First-principles data

Task: estimate the DFT (r2SCAN) result for W4Ru2CoCu (space group Amm2, orthorhombic) (+2% uniaxial strain along [001]).
Answer: lattice constant a 2.732 Å, lattice constant b 5.363 Å, lattice constant c 15.54 Å, density 15.46 g/cm³, mean distance to the nearest neighbour 2.668 Å and shortest distance from Ru to its first shell of neighbours 2.681 Å

Q: What does SCAN give for V4Cr (space group R-3m, rhombohedral) (-3% uniaxial strain along [0001])?
A: The density of states within about 0.2 eV of the Fermi level is 1.452 states/eV per atom.